First-principles data

Formula & Space group & System & Method & Result \\
\hline
Cs2BaCaZnSe4 & Cm & +2% biaxial strain in the (010) plane & DFT (r2SCAN) & softest optical mode frequency at q = 0 (negative if unstable) 25.99 cm⁻¹; mean electronic dielectric constant ε∞ 4.027; directionally averaged long-wavelength refractive index 2.007 \\
tetragonal CdSc₂S₄ & P4̄2m, tetragonal & cell parameters taken from CdAl₂S₄ & DFT (r2SCAN) & softest optical mode frequency at q = 0 (negative if unstable) 39.53 cm⁻¹; mean electronic dielectric constant ε∞ 5.685; directionally averaged long-wavelength refractive index 2.384; double refraction (ne − no) 0.009 \\
tetragonal SrCo₂In₂ & I4/mmm, tetragonal & - & DFT (r2SCAN) & softest optical mode frequency at q = 0 (negative if unstable) 46.82 cm⁻¹ \\
rhombohedral Sb₂Te₃ & - & [11̄00] axis strained uniaxially by +1.6% & MACE-MPA-0+D3(BJ) (machine-learned potential) & softest optical mode frequency at q = 0 (negative if unstable) 56.06 cm⁻¹ \\
trigonal LaSn₂ & P3̄m1, trigonal & cell parameters taken from SrSn₂ & DFT (r2SCAN) & softest optical mode frequency at q = 0 (negative if unstable) 83.17 cm⁻¹ \\
rhombohedral Mo₂Cr₃Fe & R3̄m, rhombohedral & pressurized to 12 GPa & DFT (PBEsol) & softest optical mode frequency at q = 0 (negative if unstable) 150.4 cm⁻¹ \\
rhombohedral InGa₅AlP₇ & R3m, rhombohedral & - & PET-MAD-S 1.6 (machine-learned potential) & softest optical mode frequency at q = 0 (negative if unstable) 38.79 cm⁻¹ \\
1T-HfSe₂ & - & [0001] axis strained uniaxially by +0.5% & rev-vdW-DF2 & softest optical mode frequency at q = 0 (negative if unstable) 93.57 cm⁻¹; direction-averaged lattice contribution to the thermal conductivity at room temperature 8.116 W/(m·K); lattice contribution to the thermal conductivity normal to the c axis at room temperature 11.02 W/(m·K); κph ∥ c at room temperature 2.313 W/(m·K); Tr(κL)/3 at room temperature with zero isotopic mass variance 8.195 W/(m·K) \\
orthorhombic ordered Cs₀.₅Rb₀.₅LiZnO₂ & C222, orthorhombic & [001] axis strained uniaxially by -1% & DFT (PBEsol) & softest optical mode frequency at q = 0 (negative if unstable) 45.96 cm⁻¹; mean electronic dielectric constant ε∞ 3.770; directionally averaged long-wavelength refractive index 1.942 \\
tetragonal Be₂LiGaSe₄ & I4̄2m, tetragonal & - & DFT (r2SCAN) & softest optical mode frequency at q = 0 (negative if unstable) 108.2 cm⁻¹ \\
rhombohedral ordered AlP₀.₅Sb₀.₅ & R3m, rhombohedral & [0001] axis strained uniaxially by +1.5% & DFT (r2SCAN) & softest optical mode frequency at q = 0 (negative if unstable) 48.57 cm⁻¹ \\
tetragonal VRu₂Si & P4/mmm, tetragonal & - & DFT (PBEsol) & softest optical mode frequency at q = 0 (negative if unstable) 146.8 cm⁻¹ \\